{"formula": "Li2BaMg2Si2 (lithium barium magnesium silicide)", "sg": "R-3m", "case": "inner-shell 1s electrons of Li atoms, reference: lithium, in space group 229", "xc": "r²SCAN", "XPS binding energy referenced to E_F [eV]": 54.58, "XPS chemical shift [eV]": -0.12, "initial-state shift [eV]": -0.68, "final-state part of the XPS binding energy shift [eV]": 0.56}
{"formula": "Bi6RuO12", "sg": "P-1", "case": "Bi 4f core level, reference: bismuth, in space group 166", "xc": "r²SCAN", "XPS binding energy referenced to E_F [eV]": 157.21, "XPS chemical shift [eV]": 0.21, "initial-state shift [eV]": -0.54, "final-state part of the XPS binding energy shift [eV]": 0.74}
{"formula": "Zr3Cu4Si2 (zirconium copper silicide)", "sg": "P-62m", "case": "inner-shell 2p electrons of Si atoms, reference: silicon, in space group 227", "xc": "r²SCAN", "XPS binding energy referenced to E_F [eV]": 98.30, "XPS chemical shift [eV]": -0.49, "initial-state shift [eV]": -0.18, "final-state part of the XPS binding energy shift [eV]": -0.30}
{"formula": "Al2Ti5C3 MAX phase", "case": "inner-shell 2p electrons of Al atoms, reference: aluminium, in space group 225", "xc": "r²SCAN", "XPS binding energy referenced to E_F [eV]": 71.80, "XPS chemical shift [eV]": -0.90, "initial-state shift [eV]": -1.01, "final-state part of the XPS binding energy shift [eV]": 0.12}
{"formula": "HfMoGe (hafnium molybdenum germanide)", "sg": "Pnma", "case": "inner-shell 3d electrons of Ge atoms, reference: germanium, in space group 227", "xc": "r²SCAN", "XPS binding energy referenced to E_F [eV]": 28.60, "XPS chemical shift [eV]": -0.76, "initial-state shift [eV]": -0.53, "final-state part of the XPS binding energy shift [eV]": -0.23}
{"formula": "ordered Hf0.75Ti0.25N", "sg": "Pm-3m", "case": "inner-shell 1s electrons of N atoms, reference: TiN, in space group 225", "xc": "r²SCAN", "XPS binding energy referenced to E_F [eV]": 397.60, "XPS chemical shift [eV]": 0.43, "initial-state shift [eV]": 0.33, "final-state part of the XPS binding energy shift [eV]": 0.11}
{"formula": "Y-Ru-Ga compound YRuGa3", "sg": "Pm-3m", "case": "inner-shell 3d5/2 electrons of Ru atoms", "xc": "HSE", "XPS binding energy referenced to E_F [eV]": 277.52}
{"formula": "YCuSi (yttrium copper silicide)", "sg": "P63/mmc", "case": "inner-shell 3d5/2 electrons of Y atoms", "xc": "HSE", "XPS binding energy referenced to E_F [eV]": 155.18}
{"formula": "HfFeSi2 (hafnium iron silicide)", "sg": "Immm", "case": "inner-shell 4f electrons of Hf atoms, reference: hafnium, in space group 194", "xc": "r²SCAN", "XPS binding energy referenced to E_F [eV]": 14.11, "XPS chemical shift [eV]": -0.09, "initial-state shift [eV]": -0.26, "final-state part of the XPS binding energy shift [eV]": 0.17}
{"formula": "A15 IrMo3", "case": "inner-shell 3d electrons of Mo atoms, reference: molybdenum, in space group 229", "xc": "r²SCAN", "XPS binding energy referenced to E_F [eV]": 227.65, "XPS chemical shift [eV]": -0.25, "initial-state shift [eV]": -0.02, "final-state part of the XPS binding energy shift [eV]": -0.23}
{"formula": "BaV6O11", "sg": "Cmcm", "case": "V 2p core level, reference: vanadium, in space group 229", "xc": "r²SCAN", "XPS binding energy referenced to E_F [eV]": 512.56, "XPS chemical shift [eV]": 0.46, "initial-state shift [eV]": 1.09, "final-state part of the XPS binding energy shift [eV]": -0.63}
{"formula": "ZrSnTe (zirconium tin telluride)", "sg": "P4/nmm", "case": "inner-shell 3d5/2 electrons of Sn atoms", "xc": "HSE", "XPS binding energy referenced to E_F [eV]": 482.42}